Computed values

Within r2SCAN+rVV10, HfTe (P4/nmm, No. 129) is found to have a crystal density of 10.27 g/cm³, an E_hull (compound itself excluded from the hull) of 12 meV/atom, an atomization energy per atom of 5.40 eV/atom and a density of states at the Fermi energy of 0.56 per eV per atom.

Within r2SCAN+rVV10, KAuSe (Cmme, No. 67) is found to have a ΔE_f of -0.75 eV/atom.

Au(NH3)Br (P21/m, No. 11) was studied in HSE06, where its theoretical bandgap energy equals 3.22 eV.

CsIr2As2 (I4/mmm, No. 139) was studied in PBEsol, where its atomic volume equals 23.3 Å^3/atom.

Within HSE06, LiSi5S (P-3m1, No. 164) is found to have a theoretical bandgap energy of 1.29 eV.

Within r2SCAN, NdV2O6(IO3) (Pbcm) (remark: without LO-TO splitting) is found to have a highest-frequency Γ mode without LO–TO splitting of 1025 cm^-1.

Within HSE06, SrIn2As2 (P63/mmc, No. 194) is found to have a theoretical bandgap energy of 0.18 eV.

caesium hydride (Pm-3m, No. 221) (gap: HSE06) was studied in the Bethe-Salpeter equation (on r2SCAN's bands), where its lowest singlet exciton binding energy from the Bethe–Salpeter equation equals 0.371 eV, its energy offset ΔE of the lowest optically bright exciton from the lowest singlet state equals 0.000 meV, its total oscillator strength density of the lowest-lying bright exciton equals 4.82 per nm³, its oscillator strength of the first bright exciton along its strongest polarization direction equals 4.8 per nm³ and its singlet–triplet energy gap ΔE_ST equals 159.9 meV.

Within r2SCAN, SrAcPt2Sb2 (P-3m1, No. 164) is found to have an atomic volume of 27.4 Å^3/atom.

Within r2SCAN, K2Li2(SeO3)(SeO4) (P1, No. 1) is found to have a ΔE_f of -1.57 eV/atom.

AgNO3·H2O (P1, No. 1) was studied in r2SCAN+D4, where its hole effective mass in the lightest direction equals 1.14 m_0, its separation ΔE between the top valence band and the next lower band at the hole band edge equals 0.03 eV and its mean in-plane effective mass of holes m_h* equals 1.38 m_0.

NiSiAs (Pbca, No. 61) was studied in r2SCAN, where its theoretical bandgap energy equals 0.00 eV.

Within QSGW, caesium auride (Pm-3m, No. 221) is found to have a lowest direct quasiparticle bandgap at the QSGW level of 3.35 eV.

Within r2SCAN, Ni3Ga4Al3 (Im-3m, No. 229) is found to have a crystal density of 6.20 g/cm³, an atomization energy per atom of 3.98 eV/atom and a density of states at the Fermi energy of 0.247 per eV per atom.

Within r2SCAN, Pb2LuSbO6 (R3) is found to have a net magnetic moment μ of 0.00 μB/atom.

indium selenide iodide (P3m1, No. 156) was studied in optB86b-vdW, where its crystal density equals 5.13 g/cm³ and its E_hull (compound itself excluded from the hull) equals 28 meV/atom. When InSeI (tetragonal, I41/a) is measured, the density is 4.69 g/cm³ (experimental density, not X-ray).

Within r2SCAN, Hf2ZrS6 (C2/m, No. 12) is found to have a ΔE_f of -1.80 eV/atom.

Within r2SCAN+rVV10, SrCaICl3 (P21, No. 4) is found to have a total (electronic + ionic) dielectric constant of 9.7.

BiAuO2 (C2/m) was studied in r2SCAN, where its crystal density equals 10.02 g/cm³ and its atomization energy per atom equals 3.62 eV/atom.

Within r2SCAN+rVV10, NaZnCrO4(OH) (P212121, No. 19) is found to have a crystal density of 3.67 g/cm³, an E_hull (compound itself excluded from the hull) of -24 meV/atom and an atomization energy per atom of 4.38 eV/atom.

Zr3NbO (Pm-3m, No. 221) was studied in r2SCAN, where its net magnetic moment μ equals 0.00 μB/atom.

Within r2SCAN, RbAgAu2Te2 (C2/m) is found to have an ion-clamped dielectric constant of 6.50.

Within vdW-DF-cx, BaCdS2 (Cmc21, No. 36) is found to have a ΔE_f of -1.44 eV/atom.

Lu2Cd3Sn3 (Fmmm, No. 69) was studied in LDA, where its atomic volume equals 21.8 Å^3/atom.